Calculated properties

According to transition-state theory on r2SCAN+rVV10, the reaction Ga-O-H* + AlMe3 → Ga-O-AlMe2* + CH4 (next cycle's ligand exchange; following O-H* + GaMe3 → O-GaMe2* + CH4 and then O-GaMe2* + H2O → O-GaMe(OH)* + CH4 and then O-GaMe(OH)* + H2O → O-Ga(OH)2* + CH4; the grafted Ga is bonded to one O and one OH of the surface) on OH-terminated α-cristobalite SiO2(101) with 4.9 OH nm⁻² as single silanols (1.63 nm² cell) (remark: this method missed its lab check on barriers; the starting surface has a lower form) has a log10(k/s⁻¹) from the adsorbed state at 100 °C of 3.7, a log10(k/s⁻¹) from the adsorbed state at 200 °C of 5.7, a log10(k/s⁻¹) from the adsorbed state at 300 °C of 7.0 and a log10(k/s⁻¹) from the adsorbed state at 400 °C of 7.9.